DFT results

boron monoarsenide (BAs) [#216], isotropic in-plane tensile strain, (100) orientation, out-of-plane lattice spacing optimized | r²SCAN | volumetric strain under a biaxial strain of 12% 18.0 % | volumetric strain under a biaxial strain of 14% 20.4 % | volumetric strain under a biaxial strain of 16% 22.8 % | volumetric strain under a biaxial strain of 18% 24.7 % | volumetric strain under a biaxial strain of 20% 26.5 % | volumetric strain under a biaxial strain of 22% 27.8 %
zirconium(III) nitride (ZrN) [#225], vacancy-assisted cadmium migration, on the Zr sublattice, in a pair with one Zr vacancy | PBEsol on r2SCAN geometries (remark: the same calculation in r2SCAN missed its lab check) | Q at fixed vacancy concentration 4.04 eV